crystal	space group	system	functional	remark	net moment [μB per atom]
gamma-Ni2SiO4	-	+3% equibiaxial strain in (001)	DFT-r2SCAN	-	0.57
Cr3NbHf2N6	P3m1	-	DFT-r2SCAN	-	0.66
IrCo5	P-62m	+2.4% [1-100]/[0001] shear strain	vdW-DF-C09	-	1.26
Fe4CoSn2	R-3m	at 12 GPa	DFT-PBEsol	-	1.28
Y2CoCrO6	R-3	-	HSEsol	-	0.30
CrTi2NbN4	C2/m	-	PBEsol+SOC	-	0.10
Co10CuPd	P-6m2	-	DFT-PBEsol	-	1.40
VCl3	R-3	-	r²SCAN+rVV10	-	0.50
MnIr2Al3	P4/mmm	-3.6% equibiaxial strain in (110)	vdW-DF-cx	-	0.24
Cr3Hf2Ta3C8	P2/m	uniaxial strain ∥ [001]: +4.5%	DFT-PBEsol	doubtful	0.27
Ga2CrTeO8	Cmmm	-1.2% biaxial strain in the (001) plane	DFT-HSE06	-	0.17
Fe2Pt3Ni2	Cm	-	DFT-r2SCAN	-	1.24
CsUAuTe3	Cmcm	+2.4% equibiaxial strain in (010)	DFT-PBEsol	-	0.33
FeIr2Ge	Fm-3m	-	rSCAN	-	1.16
spinel GeFe2O4	-	-1% equibiaxial strain in (111)	DFT-r2SCAN	-	1.14
CaFeOTe	P21/m	-1% equibiaxial strain in (001)	B3PW91	-	0.00